Calculated properties

* Li2SiS3 (Cc): DFT-PBEsol electron effective mass 0.48 electron masses
* LaIrAs (I4₁md, No. 109): SCAN (remark: doubtful: it includes the strain energy of another functional's geometry) formation energy -1.18 eV per atom
* Ba₂Sr₂Hg₃Ga (Pmm2, No. 25), superlattice, 1/1 stacking: DFT-r2SCAN volume 35.0 Å³ per atom
* La2Ni2Sn2SiGe (Amm2), 1 + 1 superlattice: DFT (LDA) density of states within about 0.4 eV of the Fermi level 0.429 states/eV per atom
* Ni₆SiGe (Fm-3m, No. 225), superlattice, 1/1 stacking: DFT-PBEsol formation energy -0.43 eV per atom
* full-Heusler MnCo₂Si: DFT-HSE06 density of states within about 0.4 eV of the Fermi level 0.238 states/eV per atom, spin polarisation near the Fermi level 46.91 %, largest spin moment on one atom 3.428 μB; vs measured: ordered moment = 3.6 μB (L21, for Mn)
* CuRuAl2 (P4/mmm), 2 + 2 superlattice: MN15-L density of states within about 0.4 eV of the Fermi level 0.326 states/eV per atom
* Co₈NiPd (Pmmm, No. 47), superlattice, 1/1 stacking: MACE-MPA-0 (machine-learned potential) bulk modulus 192 GPa